Q: What does r2SCAN molecular dynamics give for the recoil ejection of Cl from the surface of amorphous HfO2 with 6.7 OH per nm², then with OH replaced by Cl at 5.0 per nm² (single trajectory, Cl bonded to 3 Hf atoms of the slab and 2.01 Å lower than the highest atom, given 7.69 eV of kinetic energy along the outward normal, 1.19 nm² supercell, T = 0 K) (remark: the fragment may still share charge with the slab where its flight was stopped; a learned potential made the glass)?
A: The net potential-energy increase ΔEp after 8.38 fs is 0.73 eV, the net potential-energy increase ΔEp after 17.32 fs is 1.96 eV, the net potential-energy increase ΔEp after 26.32 fs is 3.00 eV, the net potential-energy increase ΔEp after 36.82 fs is 3.81 eV, the net potential-energy increase ΔEp after 48.82 fs is 4.35 eV and the net potential-energy increase ΔEp after 62.32 fs is 4.72 eV.

Q: What does r²SCAN give for a pair made of a N vacancy and a Sc dopant on a Ga site (V_N–Sc_Ga) in wurtzite gallium nitride (charge +1, atom: Sc with 3 N at 2.04 to 2.06 Å, part of the defect) (remark: the vacancy's electrons may be shared out unevenly)?
A: The Sc Bader charge q (ground state) is 1.81 e.

Task: estimate the HSE06-D3(BJ)//r2SCAN+rVV10 result for the reaction Zn(N2H4)* + 2 F* → Zn vacancy + ZnF2(N2H4)(g) at a top Zn atom (originally bonded to 5 F) on (110) ZnF2 surface (1.65 nm² surface cell) (remark: not checked against measurements).
Answer: desorption energy (E_des) of the etch product 4.67 eV

Task: estimate the optB88-vdW//rev-vdW-DF2 result for the fragmentation of adsorbed SiHCl3 into adsorbed SiCl3 and one hydrogen adatom on the Si-terminated (112) face of tetragonal WSi2 with silicon predeposited at an areal density of 14.5 atoms/nm² (surface cell area 1.24 nm²) (remark: not checked against measurements; an adsorbed state may be short-lived; the surface itself rearranges; the search may have missed a lower arrangement of the layer).
Answer: reaction energy for separately adsorbed reactants and products -1.94 eV

Q: What does PBEsol ΔSCF on r2SCAN+rVV10 geometries give for an F atom (in F5W; bonded to W; F-W 1.88 Å) of reacted WF6 (split into F5W (on In and O) and F (on In)) on pristine bixbyite-type In2O3(111) (surface coverage 0.56 nm⁻²) (remark: its lab check passed, but had no case like this; other products may be lower; less sure, as electrons probably drifted into a level that the hole pulls down)?
A: The F 1s binding energy (referenced to the vacuum level of the adsorbate-free surface, calibrated to one measured line) is 690.27 eV.

Task: estimate the PBEsol on HSE06 geometries result for a Co dopant on a Hf site (Co_Hf) in zircon-type hafnium silicate (-3 charge state, total spin 1, close to C2v).
Answer: total spin population on the Co atoms 1.99 electrons, total spin population on the Hf atoms -0.06 electrons, total spin population on the O atoms 0.08 electrons and total spin population on the Si atoms -0.01 electrons

Task: estimate the HSE result for C on Al's site in alpha-Al2O3 (space group R-3c) (net spin 2 μB at charge +3 and 1 μB at charge +2) (remark: from an extrapolated curve; such values missed their lab check).
Answer: reorganization energy in charge state +3, from the optimized geometry of charge state +2 1.17 eV and mean number of phonons emitted (Huang–Rhys factor) on relaxing in charge state +3 from the charge +2 geometry 18

Task: estimate the r2SCAN on HSE06 geometries result for a pair made of a Ge dopant on an Y site and a Ca dopant on an Y site (Ge_Y–Ca_Y) in cubic yttria (charge +1, spin 1/2, on the Y site with 6 O at a mean 2.28 Å and the Y site with 6 O at a mean 2.28 Å, about C1 symmetry, nucleus: O with 4 Y at 2.20 to 2.36 Å, 2.75 Å from the atom with the most spin).
Answer: ¹⁷O quadrupole coupling constant 1.18 MHz and N↑ − N↓ in the atom's Voronoi cell 0.084 electrons

Q: What does r2SCAN+rVV10 give for a C atom (in C5H7O2; bonded to H and 2 C) of reacted acetylacetone (enol) (split into C5H7O2 (on Zn) and H (on O)) on bare wurtzite ZnO(10-10) (coverage 0.75 per nm²) (remark: other products may be lower)?
A: The carbon–hydrogen bond length is 1.08 angstrom, the carbon–carbon bond length is 1.40 angstrom and the height h above the top non-H atom of the adsorbate-free slab is 3.0 angstrom.

Task: estimate the r2SCAN+rVV10 result for the removal of one surface atom as TiF4(g) on fluorinated anatase TiO2(101) with 5.2 terminal and 5.2 bridging F per nm², after replacement of 3.4 O per nm² by 2 F each (1.16 nm² surface cell) (remark: not checked against measurements; a rebuilt layer, which a real surface needn't reach; an upper bound).
Answer: minimum removal energy over the sites sampled, any ligands coming from the surface 1.85 eV

Task: estimate the LAK on r2SCAN geometries result for an In atom (bonded to 6 O; 3.40 Å from the defect) at an O vacancy (charge +2; the missing O was bonded to 4 Zn; nearest metals Zn at 2.5 Å, Zn at 2.6 Å, Zn at 2.6 Å, Zn at 2.9 Å and Zn at 3.0 Å) in amorphous 5:1:6 indium-gallium-zinc oxide (remark: such values missed their lab check, which had only other elements; a learned potential made the glass).
Answer: C_Q(¹¹⁵In) -226 MHz

Task: estimate the optB88-vdW//rev-vdW-DF2 result for Si2H6 adsorbed on Si-terminated Mo3Si(110) precovered with 14.8 F per nm² (surface cell area 1.35 nm²) (remark: the same calculation in rev-vdW-DF2 missed its lab check on clean surfaces; the surface itself rearranges; the layer rearranges into a lower form than its reference; it may split as it lands; may include a further rebuilding of the surface).
Answer: E_ads (negative if bound) -0.44 eV

Task: estimate the r²SCAN result for Li on Ga's site next to Zr on Ga's site in β-Ga2O3 (space group C2/m) (charge -1, on the Ga site with 6 O at 1.94 to 2.07 Å).
Answer: Q_O (Bader, single atom at r = 1.4 Å from the defect centre) -1.28 e, Q_O (Bader, single atom at r = 1.6 Å from the defect centre) -1.32 e, Q_O (Bader, single atom at r = 2.4 Å from the defect centre) -1.30 e, Q_O (Bader, single atom at r = 2.5 Å from the defect centre) -1.31 e, Q_O (Bader, single atom at r = 2.6 Å from the defect centre) -1.32 e and Q_O (Bader, single atom at r = 2.7 Å from the defect centre) -1.34 e

Task: estimate the r²SCAN result for an O atom (neighbours In at 2.07 Å (which has 5 O), In at 2.12 Å (6 O), In at 2.13 Å (6 O); 2.69 Å from the defect) at interstitial H (charge -1; as H on metal; nearest metals In at 1.8 Å, Ga at 2.3 Å, In at 2.9 Å, In at 2.9 Å and In at 3.7 Å) in amorphous 10:1:1 indium-gallium-zinc oxide (remark: not checked against measurements; a learned potential made the glass; usually not the lowest form at this charge; without the cell's charged background, about 0.2 eV higher per unit of positive charge; with the core hole its sign may differ).
Answer: initial-state ΔBE(O 1s) vs. the O mean in the defect-free film -0.38 eV and defect-induced initial-state shift in the O 1s binding energy of the same atom -0.65 eV

Q: What does optB86b-vdW on r2SCAN geometries give for a Rh dopant on a Ti site (Rh_Ti) in TiC (titanium carbide) (space group Fm-3m) (rich limits from the elemental reference phases or the onset of spontaneous vacancy formation, neglecting secondary compound phases) (remark: not checked against measurements)?
A: The Rh impurity formation energy in the Ti-rich limit, referenced to bulk Rh is 2.67 eV and the Rh impurity formation energy in the C-rich limit, referenced to bulk Rh is 1.81 eV.

Task: estimate the HSE result for a pair made of a N dopant on an O site and a Mg dopant on a Hf site (N_O–Mg_Hf) in HfZrO4 (HZO) (space group Pc) (polar orthorhombic phase, Hf and Zr in alternate (001) planes, charge +2, spin 1/2, on the O site with 2 Hf and 1 Zr at a mean 2.11 Å, about C1 symmetry, nucleus: O with 2 Hf at 2.12 to 2.21 Å and 2 Zr at 2.13 to 2.29 Å, 2.56 Å from the atom with the most spin).
Answer: integrated p spin density inside the atomic PAW sphere 0.012 electrons

Q: What does RPBE//rev-vdW-DF2 give for the step CH3CH2OH* + Cl* → CH3CH2O* + HCl* on Ru(0001) with a preadsorbed Cl coverage of 5.9 nm⁻² (surface cell area 1.02 nm²) (remark: not checked against measurements)?
A: The reaction energy for separately adsorbed reactants and products is 1.26 eV.

Task: estimate the HSE06 ΔSCF result for a Si atom (bonded to 1 N at 1.87 Å and 3 Si at 2.42 to 2.45 Å; bonded to the added N; 1.8 Å into the Si from the interface) at a Si dangling bond (backed by three Si, a centre of the Pb family) with N in place of the Si (charge 0; 0.8 Å into the Si from the interface) in a stack of Si4O5N2-on-silicon system with (001) substrate orientation (remark: atoms' shifts narrowly missed their lab check; one small model of the interface; the frozen core made Si's shifts 12% too large in test molecules).
Answer: Si 2p BE shift vs. the same atom without the defect 1.11 eV

Q: What does HSE give for Si on Ga's site next to a vacancy of In in InGaZnO4 (space group P2/m) (with its cations ordered, on the In site with 6 O neighbours at a mean 2.19 Å, net spin 1 μB at charge -1 and 0 μB at charge -2) (remark: from an extrapolated curve; such values missed their lab check)?
A: The reorganization energy in charge state -1, from the optimized geometry of charge state -2 is 1.04 eV and the mean number of phonons emitted (Huang–Rhys factor) on relaxing in charge state -1 from the charge -2 geometry is 33.

Task: estimate the r2SCAN+rVV10//rev-vdW-DF2 result for the cleavage of CH2CNCH2* into CH2NCCH* and H* on Al/Cu-terminated η2-CuAl(001) (setting with b shortest and a longest) (remark: the same calculation in rev-vdW-DF2 missed its lab check).
Answer: ETS − EIS, with the adsorbed reactant as initial state 1.83 eV

Task: estimate the ωB97X-D3(BJ) result for the reactant complex of the gas-phase ligand exchange ScCl3 + Si(CH3)3(N(CH3)2) → Sc(N(CH3)2)Cl2 + SiCl(CH3)3 (singlet state).
Answer: distance between the Si and Cl atoms that become bonded in the reaction 3.86 angstrom and Si–Cl Mayer BO (bond made in the reaction) 0.00

Task: estimate the r2SCAN + transition-state theory result for interstitial H in amorphous In-Ti oxide (In:Ti = 5:1) (155-atom sample no. 6) (remark: a learned potential made the glass; not checked against measurements).
Answer: H/D diffusivity ratio, DH/DD, at 100 °C 2.1, H/D diffusivity ratio, DH/DD, at 200 °C 1.7, H/D diffusivity ratio, DH/DD, at 300 °C 1.6 and H/D diffusivity ratio, DH/DD, at 400 °C 1.5

Task: estimate the HSE result for near-interfacial O_i defect in an a-HfO2/a-InGa3Zn2O8 stack (d = 0.7 Å from interface 1 into a-HfO2, bonding: 1 O (q = +2), 2 Hf + 2 Zn (q = -2)) (remark: one site in one model; a metastable level; includes a wider rearrangement of the stack; not converged with the cell's size; this method missed its lab check).
Answer: Fermi level above the amorphous InGa3Zn2O8 VBM at which charge states 0 and -1 have equal formation energy 2.36 eV, (0/-1) charge transition level below the CBM of amorphous InGa3Zn2O8 0.50 eV, Fermi level above the amorphous HfO2 VBM at which charge states 0 and -1 have equal formation energy 1.80 eV and (0/-1) charge transition level below the CBM of amorphous HfO2 3.75 eV

Task: estimate the LAK on r2SCAN+rVV10 geometries result for HfS2 (P-3m1) with P on 5.56% of the S sites (1.7×10²¹ cm⁻³) (non-SOC calculation, bulk layered phase, ordered array of charge-neutral dopants, undoped lattice constants from r2SCAN+rVV10) (remark: not checked against measurements; the valence band edge is ill-defined).
Answer: calculated mean energy of the in-gap dopant band (minority spin, VBM = 0) 0.26 eV, calculated E_min − EV for the minority-spin impurity band in the band gap -0.06 eV, calculated top of the minority-spin in-gap impurity band relative to the VBM 0.58 eV, minority-spin in-gap impurity band filling 22 %, in-gap IB weight on P (minority spin, ↓) 31 % and in-gap IB weight on the NN atoms of P (minority spin, ↓) 19 %

Task: estimate the LC-ωPBE-D3(BJ)/SMD//B3LYP-D4 result for the aqueous cleavage of the Ti-O bond of Ti(OH)2F-OTi(OH)3 (a cluster model of TiO2) by H3PO4 (3 further explicit waters, etchant at 1 mol/L, a path on which the metal first binds the new group) (remark: this method missed its lab check; includes the metal's uptake of water; the metal may hold too few waters; forms with a further bridge, which can be much lower, were left out).
Answer: complexation free energy at 25 °C (reactant complex minus separated reactants) -28.1 kJ/mol, ΔG_TS1 relative to the sum of the isolated reactants (Ti–O bond making, T = 25 °C) -6.4 kJ/mol, ΔG of the first intermediate (bond unbroken, new non-aqua ligand on the metal) vs. separated reactants at 25 °C -49.9 kJ/mol, ΔG‡ of TS2 (2 H transfers) measured from the separated reactants at 25 °C -17.7 kJ/mol, ΔG(IM2) relative to isolated reactants (bond unbroken, new metal-bound group other than H₂O, T = 25 °C) -38.0 kJ/mol and G(product complex) − G(separated reactants) at 25 °C -16.8 kJ/mol

Q: What does PBEsol on HSE06 geometries give for Hf on Al's site next to Hf on Al's site in wurtzite AlN (space group P63mc) (charge 0, spin 1, about Cs symmetry, nucleus: Hf with 5 N at 2.05 to 2.90 Å, part of the defect and with the most spin, mean of 2 alike) (remark: hardly checked against measurements for such a metal; the ground state is unsure; the orbital term is left out, and may be large; the isotropic part lacks core polarization)?
A: The A_iso(¹⁷⁷Hf) is 57.4 MHz and the ¹⁷⁷Hf anisotropic hyperfine parameter b (A∥ = a + 2b) is 13.9 MHz.

Q: What does rev-vdW-DF2 with spin-orbit coupling give for a single SnS2 sheet placed on a single polar sheet of CuGaP2Se6 (√3×√3 on 1×1 coincidence cells with 30° rotation, polar layer strained, dipole flipped from away from SnS2 to toward it) (remark: not checked against measurements)?
A: The shift in VB offset, SnS2 VB top minus polar-layer VB top is -0.222 eV, the change in the SnS2 conduction band edge measured from the polar layer's conduction band edge is -0.201 eV and the variation of the average electric potential at the SnS2 atomic positions, measured from the corresponding polar-layer average is 0.222 V.

Q: What does HSE06-D3(BJ) on r2SCAN+rVV10 geometries give for one S atom on free-standing monolayer h-BN with a six-atom hole (one ring) (remark: barely checked against measurements)?
A: The atomic binding energy at the strongest binding site (free-atom reference, exothermic positive) is 5.99 eV and the relative stability vs an adatom on the pristine sheet at the deepest site (negative = more stable) is -5.21 eV.

Task: estimate the optB88-vdW//rev-vdW-DF2 result for the reaction ScBr3(g) + 5/2 SiH2Cl2(g) → ScSi(s) + 3/2 SiBr2(g) + 5 HCl(g) (remark: this method missed its lab check, putting depositions too far uphill).
Answer: ΔE_elec of reaction 6.46 eV, free energy change of the reaction at 200 °C, 1 bar of each gas 4.58 eV, free energy change of the reaction at 300 °C, 1 bar of each gas 4.21 eV and free energy change of the reaction at 400 °C, 1 bar of each gas 3.85 eV

Q: What does HISS give for H in an interstitial position in amorphous In-Ga-Sn-Zn oxide (In:Ga:Sn:Zn = 2:1:1:2) (remark: a learned potential made the glass; not checked against measurements)?
A: The σ(Em,min) over sites, proton hop to another O, q = +1 is 0.30 eV.

Task: estimate the rev-vdW-DF2//r2SCAN+rVV10 result for the reaction H(g) + H* → H2(g) (abstraction by a radical) at a surface N atom on H-covered InN(000-1) (H on three top atoms in four, 1.30 nm² cell) (remark: r2SCAN+rVV10 missed its lab check on barriers; a lower path may exist).
Answer: activation barrier from the adsorbed state 0.26 eV, saddle-point energy relative to the separated reactants 0.02 eV, reverse barrier from the adsorbed products 0.17 eV and max(Ej − Ei) over all states i and later states j of the reaction path, including the desorbed state 0.26 eV

Task: estimate the r²SCAN result for interstitial hydrogen in amorphous indium tin zinc oxide (In:Sn:Zn = 1:1:1) (mean over O sites with In1Sn1Zn1 coordination) (remark: a learned potential made the glass; not checked against measurements).
Answer: energy referenced to the average over O sites, charge +1 -0.23 eV